CaNi2O4Sr (space group Pmmm, orthorhombic) by r²SCAN -> highest spin magnetic moment among all atomic sites 1.300 Bohr magnetons
Bi4ClO4P (space group C2/m, monoclinic) by PBEsol -> mean Cl-site bond distance (CN = 22) 3.611 Å
zincblende GeSi (space group F-43m, cubic) by SevenNet-l3i5 (machine-learned potential) -> Voigt–Reuss–Hill shear modulus 39.86 GPa, aggregate Young's modulus Y (VRH) 102.4 GPa, second-order elastic constant C11 122.8 GPa, second-order elastic constant C12 57.33 GPa, second-order elastic constant C44 45.49 GPa, Poisson's ratio (Hill) 0.284
HfS4Zr, nanosheet, biaxially strained in plane by +3% by r²SCAN -> conduction band minimum below the vacuum level 5.06 eV
CdHgS4Zn2 (space group P3m1, trigonal) by PBE+D3 -> heat of formation -0.65 eV atom⁻¹
BaAg2Al (space group R-3m) by PET-OMat-S (machine-learned potential) -> bulk modulus B 40 GPa
BiLiMoO6 (space group Imma, orthorhombic) by PET-MAD-S 1.6+D3(BJ) (machine-learned potential) -> bulk modulus B 94 GPa
TiSe2 (space group P42/nmc) by PBE -> theoretical density 5.286 g/cm3, average distance from each atom to its closest neighbor 2.575 Å, lattice parameter a 4.466 Å, unit-cell edge length c 6.482 Å, mean Ti-site bond distance (CN = 4) 2.575 Å; vs experiment: TiSe2 (hexagonal, P-3m1): density = 5.26 g/cm³